Formula & Space group & Case & Functional & Remark & Result \\
\hline
AlN & F-43m & +0.75% uniaxial strain along [111] & LDA & - & E$_{strained}$ − E$_{unstrained}$ 0.742 meV/atom; longitudinal stress in uniaxial tension (+) or compression (−) 3.231 GPa \\
CuSnSb & No. 31 & - & HSE06 & doubtful: it includes the strain energy of another functional's geometry & formation energy per atom 0.1 eV per atom \\